Simulation summary

* CdZn$_{2}$S$_{3}$ (space group Cc), In$_{\mathrm{Cd}}$ center: a hydrogen-like model (on r2SCAN's band mass) (remark: a hydrogen-like estimate) HSE06 donor ionization energy 0.03 eV, HSE06 trap depth of the deepest defect level, relative to the nearest band edge 0.03 eV
* MgGeO3 (space group Pbca), (021) surface: DFT-r2SCAN surface formation energy 1.00 J m⁻²
* Sr$_{3}$Cu$_{4}$Zn$_{4}$ (space group Immm): r2SCAN+rVV10 mean surface energy of the equilibrium morphology 0.90 J m⁻², largest {hkl} Wulff area fraction 31 %, equilibrium crystal shape (ECS) flatness 1.022, elongation of the Wulff shape 1.08, sphericity of the Wulff shape 0.96, E$_{f}$ of a 5 nm nanoparticle 0.053 eV atom⁻¹
* Ba$_{2}$ZnReO$_{6}$ (space group Fm$\bar{3}$m): DFT-r2SCAN density 7.77 g/cc, E$_{compound}$ − E$_{competing}$ phases 3 meV/atom, cohesive energy 5.41 eV atom⁻¹
* Ti3VN4 (space group Pm-3m): DFT-r2SCAN rigidity modulus 202 GPa, Young's modulus E 491 GPa
* stibioclaudetite (SbAsO$_{3}$) (space group P2$_{1}$/c): r2SCAN+rVV10 K$_{0}$ 24 GPa
* LaPd$_{2}$Ga (space group Pna2$_{1}$), neutral V$_{\mathrm{Ga}}$ center, in the gallium-rich limit: DFT-r2SCAN ΔE$_{f}$ 2.11 eV
* Ta$_{3}$Cu$_{2}$ (space group I4/mmm), (105) facet: r2SCAN+rVV10 E$_{vac}$ − E$_{F}$ 4.63 eV
* NiTi$_{2}$O$_{5}$ (space group Cmcm), (110) facet: DFT-r2SCAN ionisation energy 6.17 eV
* K$_{2}$Ni$_{3}$F$_{8}$ (space group C2/m): r2SCAN+U (remark: the magnetic order is undecided) maximum local moment m$_{max}$ 1.75 Bohr magnetons, J$_{s}$ 0.36 T, energy of the lowest non-ferromagnetic order relative to the ferromagnetic state 0.0 meV per magnetic atom
* A15 Nb$_{3}$Te, H$_{\mathrm{i}}$ center: DFT-r2SCAN binding energy of a single interstitial H atom -0.16 eV, ΔV$_{rel}$(H_i) 4.0 Å3, Δμ$_{tot}$ of the cell upon incorporation of a single H atom 0.00 Bohr magnetons
* ordered In$_{0.875}$Al$_{0.125}$P (space group F$\bar{4}$3m): DFT-HSE06 calculated band-gap energy (incl. SOC) 1.67 eV
* Sr$_{3}$Ga$_{2}$O$_{6}$ (space group I4/mmm): DFT-HSE06 calculated E$_{g}$^dir 3.59 eV, calculated band-gap energy (incl. SOC) 2.86 eV, density 5.54 g/cc, E$_{compound}$ − E$_{competing}$ phases 40 meV/atom
* MgB$_{9}$N (space group R$\bar{3}$m), As$_{\mathrm{N}}$ center: r2SCAN, against HSE06's band edges donor depth below E$_{c}$ 2.19 eV, deepest defect transition level, from the nearer of the VBM and CBM 0.18 eV, defect emission peak energy 1.68 eV, classical capture barrier 1.39 eV
* Cu$_{6}$SnWS$_{8}$ (space group P$\bar{4}$m2), (101) facet: DFT-r2SCAN surface formation energy 0.49 J m⁻²
* witherite (BaCO3) (space group Pnma): DFT-HSE06 calculated E$_{g}$^dir 6.28 eV, calculated band-gap energy (incl. SOC) 6.28 eV